Simulation summary

We ran LDA on a (0001) film of SiO2 (about 13 Å thick) and found that its electron affinity is 4.90 eV.
When the (11-20) facet of rhombohedral SeTeZn₂ [R3m, #160] (film thickness 4.2 Å) is calculated with HSE06@PBE, the electron affinity is 3.02 eV.
We ran PBE on the (0 1 0) facet of monoclinic Cs₂Rb₂S₃Se₃ [Cm, #8] (film thickness 8.0 Å) and found that its electron affinity is 3.08 eV.
We ran r2SCAN on the (110) surface of galena (PbS) [Fm-3m] (10.6 Å film) and found that its electron affinity is 4.21 eV. Experiment gives PbS (Fm-3m) an electron affinity of 4.6 eV (300 K).
We ran LDA on a two-dimensional (2D) nanosheet of monoclinic In₂SSe [Cm, #8] (1-layer slab) (remark: doubtful) and found that its electron affinity is 4.83 eV.
When the (11-20) facet of trigonal Al₃AsPSb [P3m1, #156] (film thickness 8.2 Å) is calculated with PBE, the electron affinity is 4.21 eV.
We ran PBE+D3 on the (0001) surface of alpha-quartz BeF2 [P3121] (10.6 Å film) and found that its electron affinity is 2.49 eV.
We ran LDA on the (11-20) facet of trigonal Mg₃SSe₂ [P3m1, #156] (film thickness 6.2 Å) and found that its electron affinity is 3.55 eV.
When a sheet of InS [P-6m2] (2 layers) is calculated with r2SCAN+D3(BJ), the electron affinity is 4.51 eV.
When a sheet of HfZrS2Se2 [Cm] (1 layer) is calculated with HSE06@PBE, the electron affinity is 4.76 eV.
We ran HSE06 on the (1 1 0) facet of tiemannite (mercury(II) selenide) (film thickness 15.5 Å) and found that its electron affinity is 5.12 eV.
We ran r2SCAN+rVV10 on a two-dimensional (2D) nanosheet of tetragonal BiI₂LaO₂ [P4mm, #99] (number of layers: 2) (remark: doubtful) and found that its electron affinity is 5.35 eV.
When a two-dimensional (2D) nanosheet of rhombohedral BiI₆Sb [R3, #146] (1-layer slab) is calculated with PBEsol+D3, the electron affinity is 3.72 eV.
When the (1 1 0) facet of zinc-blende GeSi (H-terminated 9.9 Å slab) is calculated with LDA, the electron affinity is 3.64 eV.
When a two-dimensional (2D) nanosheet of Bi₄S₃Te₃ is calculated with r2SCAN, the electron affinity is 5.04 eV.
We ran PBEsol on the (0001) surface of hexagonal Gd2O3 [P-3m1] (17.5 Å film) and found that its electron affinity is 2.85 eV. Experiment gives Gd2O3 (Ia-3) an electron affinity of 2.5 eV.